compound, space group, case, functional, calculated band gap [eV]
NbMoN2, P-3m1, +1% biaxial strain in the (0001) plane, GGA-PBE, 0.00